With PET-OMat-S (machine-learned potential), we obtain for Al₂AsBi in #21 an isotropic shear modulus μ (Hill approximation) of 30.86 GPa, a polycrystalline Young's modulus (Hill) of 76.59 GPa, a Poisson's ratio (Hill) of 0.241, a longitudinal wave velocity of the polycrystalline aggregate of 4.251 km s⁻¹, an isotropic aggregate VS of 2.483 km s⁻¹ and a Debye characteristic temperature from elastic data of 269.9 K.

With PET-MAD-S 1.6 (machine-learned potential), we obtain for ordered K₀.₅Li₀.₅BeSb in #164 an isotropic shear modulus μ (Hill approximation) of 27.30 GPa, a polycrystalline Young's modulus (Hill) of 65.40 GPa, an elastic constant C11 of 98.44 GPa, an elastic constant C12 of 16.30 GPa, an elastic constant C13 of 12.80 GPa and an elastic constant C33 of 56.11 GPa.

Calculations on Ca₂AlSi in #38 with PET-MAD-S 1.6 (machine-learned potential) yield an isotropic shear modulus μ (Hill approximation) of 35.41 GPa, a polycrystalline Young's modulus (Hill) of 84.34 GPa, a Poisson's ratio (Hill) of 0.191, a longitudinal wave velocity of the polycrystalline aggregate of 6.548 km s⁻¹, an isotropic aggregate VS of 4.047 km s⁻¹ and a Debye characteristic temperature from elastic data of 448.8 K.

With PET-MAD-S 1.6 (machine-learned potential), we obtain for ordered Ga₀.₆Al₀.₄P₀.₂As₀.₈ in #160 an isotropic shear modulus μ (Hill approximation) of 41.57 GPa, a polycrystalline Young's modulus (Hill) of 103.6 GPa, an elastic constant C11 of 131.6 GPa, an elastic constant C12 of 40.29 GPa, an elastic constant C13 of 32.16 GPa and an elastic constant C33 of 141.4 GPa.